Simulation summary

## Pt$_{5}$SnBi (I4/mmm)
r²SCAN results
net spin moment: 0.00 Bohr magnetons per atom